At the a mean-field microkinetic model on rev-vdW-DF2 (worse than guessing on published processes) level, Rh thermal ALD on Rh(111) with RhF6 as the precursor and H2O as the co-reactant (doses: 10 Pa for 2 s then 100 Pa for 10 s, with 5 s purges) (remark: this model missed its lab check; no growth of Rh, with solid RhO2 favoured; that may be false, as this functional puts deposition too far uphill) shows a net Rh atom uptake per ALD cycle at 200 °C of 0.00 atoms/nm² and a net Rh atom uptake per ALD cycle at 300 °C of 0.00 atoms/nm². At the a mean-field microkinetic model on optB88-vdW//rev-vdW-DF2 (worse than guessing on published processes) level, an AB-type thermal ALD process (A = Rh(CH2CHCH2)3, B = SiH2I2) for RhSi on Si-terminated RhSi(011) in the MnP structure (lattice constants b < a < c) (doses: 10 Pa for 2 s then 100 Pa for 10 s, with 5 s purges) (remark: this model missed its lab check; growth from the precursor alone may be false; the precursor already loosens a ligand as it lands; the model has no sink for the precursor's carbon, so any that stays limits growth; no growth of RhSi, with solid C favoured; that may be false, as this functional puts deposition too far uphill; not yet steady; a gap in growth may be false, as a full layer can jam in the model) shows a net Rh atom uptake per ALD cycle at 100 °C of 0.012 atoms/nm² and a net Si atom uptake per ALD cycle at 100 °C of 0.0088 atoms/nm².